First-principles data

- tungsten monocarbide (P-6m2), randomly placed Ru atoms on W sites, concentration 6% on the tungsten sublattice, 2.9 per 100 sites overall: DFT-PBEsol typical distance from Ru to the nearest Ru 5.17 Å, typical distance from Ru to the nearest W 2.82 Å, typical distance from Ru to the nearest C 2.18 Å, typical distance from W to the nearest W 2.82 Å, typical distance from W to the nearest C 2.18 Å, typical distance from C to the nearest C 2.81 Å